DFT results

Cu2InSe2S [Cc]; r²SCAN; rigidity modulus 21.7 GPa; Young's modulus E 58.9 GPa; negative ratio of transverse to axial strain 0.36; density ρ 5.46 g/cm³; bulk modulus under hydrostatic loading 70.1 GPa; A^U 1.1
ZrSb [P213]; r²SCAN; mean Bader basin volume V$_{Bader}$ of Zr 16.8 Å^3; mean Bader basin volume V$_{Bader}$ of Sb 28.9 Å^3
Rb2PrCl5 [Pnma]; r2SCAN+rVV10 shifted to the HSE06 gap (remark: 4f levels left out); direct absorption onset at α = 1 μm⁻¹ 6.25 eV; calculated absorption onset relative to the band gap 0.09 eV; direct absorption onset at α = 10 μm⁻¹ 6.35 eV; direct optical absorption coefficient α at λ = 589 nm 0.00 per μm; ideal solar cell efficiency for a 0.5 μm thick absorber with direct absorption only 0.0 %
GdPt$_2$In [P6$_3$/mmc]; r²SCAN; bare plasma frequency ω$_{pl}$ 4.82 eV; rms band velocity at the Fermi level 6.18 ×10⁵ m/s; ρλ 14.2 ×10⁻¹⁶ Ω m²; smallest principal plasma frequency 4.35 eV; maximum plasma energy ħω_p 5.04 eV; ρ$_{0λ}$ along the best axis 13.1 ×10⁻¹⁶ Ω m²